DFT results

| formula | symmetry | method | remark | result |
|---|---|---|---|---|
| SrFe₂O₆ | P3̄1m, No. 162 | SevenNet-0 (machine-learned potential) | not the ground state | VRH shear modulus G 22.29 GPa; polycrystalline Young's modulus (Hill) 59.40 GPa; elastic stiffness constant C11 108.8 GPa; elastic stiffness constant C12 55.75 GPa; elastic stiffness constant C13 37.00 GPa; elastic stiffness constant C33 72.87 GPa |
| Co2AlSi2 | P-3m1 | PET-OMAD-S (machine-learned potential) | - | VRH shear modulus G 103.7 GPa; polycrystalline Young's modulus (Hill) 260.7 GPa; elastic stiffness constant C11 314.0 GPa; elastic stiffness constant C12 89.37 GPa; elastic stiffness constant C13 101.6 GPa; elastic stiffness constant C33 410.8 GPa |
| Ca₄Ir₂PdPtZn₂ | Cm, No. 8 | PET-OMAD-S (machine-learned potential) | - | VRH shear modulus G 37.20 GPa; polycrystalline Young's modulus (Hill) 97.83 GPa; highest phonon frequency at q = 0 for the cell used in the calculation 241.1 cm⁻¹; formation energy referenced to the Imm2 phases of Ca₂IrPdZn and Ca₂IrPtZn 0.467 meV/atom; Poisson's ratio from the Hill-averaged bulk and shear moduli 0.315; polycrystalline longitudinal sound velocity 4.127 km s⁻¹ |
| Be3HgZn2Te6 | P3m1 | PET-OMat-S+D3(BJ) (machine-learned potential) | - | VRH shear modulus G 24.69 GPa; polycrystalline Young's modulus (Hill) 63.68 GPa; elastic stiffness constant C11 79.81 GPa; elastic stiffness constant C12 33.64 GPa; elastic stiffness constant C13 28.46 GPa; elastic stiffness constant C33 117.9 GPa |
| ordered LiCaAs₀.₅P₀.₅ | P4̄m2, No. 115 | PBEsol | - | VRH shear modulus G 18.95 GPa; polycrystalline Young's modulus (Hill) 49.35 GPa; elastic stiffness constant C11 66.17 GPa; elastic stiffness constant C12 37.04 GPa; elastic stiffness constant C13 21.66 GPa; elastic stiffness constant C33 81.56 GPa |
| Mg₂Zn₃CdSe₂Te₄ | C2, No. 5 | PET-OMat-S (machine-learned potential) | - | VRH shear modulus G 17.91 GPa; polycrystalline Young's modulus (Hill) 46.96 GPa; highest phonon frequency at q = 0 for the cell used in the calculation 272.5 cm⁻¹; formation energy referenced to the Imm2 phases of MgZn₂SeTe₂ and MgCd₂SeTe₂ 4.673 meV/atom; Poisson's ratio from the Hill-averaged bulk and shear moduli 0.311; polycrystalline longitudinal sound velocity 3.708 km s⁻¹ |
| Hf₃NbN₄ | I4/mmm, No. 139 | PET-OMAD-S (machine-learned potential) | - | VRH shear modulus G 139.1 GPa; polycrystalline Young's modulus (Hill) 353.2 GPa; elastic stiffness constant C11 568.7 GPa; elastic stiffness constant C12 104.3 GPa; elastic stiffness constant C13 90.00 GPa; elastic stiffness constant C33 590.5 GPa |
| CsRbCaH₄ | I4mm, No. 107 | PET-OMAD-S+D3(BJ) (machine-learned potential) | - | VRH shear modulus G 15.29 GPa; polycrystalline Young's modulus (Hill) 36.62 GPa; elastic stiffness constant C11 45.09 GPa; elastic stiffness constant C12 8.74 GPa; elastic stiffness constant C13 7.61 GPa; elastic stiffness constant C33 43.67 GPa |
| SrLa₃Al₈ | P3m1, No. 156 | PET-MAD-S 1.6 (machine-learned potential) | - | VRH shear modulus G 34.44 GPa; polycrystalline Young's modulus (Hill) 84.76 GPa; elastic stiffness constant C11 99.49 GPa; elastic stiffness constant C12 26.78 GPa; elastic stiffness constant C13 35.47 GPa; elastic stiffness constant C33 78.57 GPa |
| CoPtNi₂ | P4/mmm, No. 123 | SevenNet-0 (machine-learned potential) | - | VRH shear modulus G 63.85 GPa; polycrystalline Young's modulus (Hill) 173.9 GPa; elastic stiffness constant C11 261.4 GPa; elastic stiffness constant C12 194.9 GPa; elastic stiffness constant C13 181.4 GPa; elastic stiffness constant C33 253.2 GPa |
| Li₂InBS₄ | I4̄, No. 82 | PET-OMat-S (machine-learned potential) | - | VRH shear modulus G 19.74 GPa; polycrystalline Young's modulus (Hill) 52.05 GPa; elastic stiffness constant C11 71.03 GPa; elastic stiffness constant C12 26.82 GPa; elastic stiffness constant C13 43.40 GPa; elastic stiffness constant C33 61.30 GPa |
| LiYAuIn | F4̄3m, No. 216 | PET-OMat-S (machine-learned potential) | - | VRH shear modulus G 39.20 GPa; polycrystalline Young's modulus (Hill) 99.69 GPa; elastic stiffness constant C11 105.7 GPa; elastic stiffness constant C12 56.16 GPa; elastic stiffness constant C44 53.33 GPa; Poisson's ratio from the Hill-averaged bulk and shear moduli 0.271 |